C on O's site next to Zr on Hf's site in monoclinic HfO2 (P21/c) (charge +1, spin 1/2, on the O site with 3 Hf at a mean 2.08 Å, about C1 symmetry, nucleus: Hf with 7 O at 2.04 to 2.24 Å, 3.14 Å from the atom with the most spin) was studied in r²SCAN on HSE06 geometries, where its net unpaired spin inside the atomic Voronoi polyhedron equals 0.011 electrons. Within RPBE//r²SCAN+rVV10, the reaction O-VO(OiPr)2* + H2O → O-V(OH)2(OiPr)2* (addition across a double bond; following O-H* + VO(OiPr)3 → O-VO(OiPr)2* + iPrOH; the grafted V is bonded to one O of the surface) on α-cristobalite SiO2(101) surface with a single-silanol density of 4.9 nm⁻² (1.63 nm² cell) (remark: not checked against measurements; a higher saddle may lie on the way) is found to have a forward reaction barrier from the adsorbed state of 1.38 eV, an E_TS relative to separated reactants of 1.00 eV and a backward reaction barrier of 0.19 eV.